Within r2SCAN+rVV10 on rescaled r2SCAN geometries, Br trapped at a vacancy of Ta in Ta2N (P-31m) (remark: not checked against measurements; the lowest interstitial has a host atom off its site, which may take a high barrier to reach; in the undisturbed crystal it would dissolve less, bind to vacancies more strongly and perhaps move faster; the small cell strains the interstitial, raising its energy) is found to have a log10 of the vacancy concentration per host atom required to trap 50% of the Br at 100 °C of -80.7, a log10 of the vacancy concentration per host atom required to trap 50% of the Br at 400 °C of -44.8 and a log10 of the vacancy concentration per host atom required to trap 50% of the Br at 800 °C of -28.2. Within RPBE on rescaled r2SCAN geometries, Br trapped at a vacancy of Co in CoAl (Pm-3m) (remark: not checked against measurements; run without spin, though r2SCAN would give the crystal moments; the small cell strains the interstitial, raising its energy) is found to have a log10 of the vacancy concentration per host atom required to trap 50% of the Br at 100 °C of -64.3, a log10 of the vacancy concentration per host atom required to trap 50% of the Br at 400 °C of -35.6 and a log10 of the vacancy concentration per host atom required to trap 50% of the Br at 800 °C of -22.4.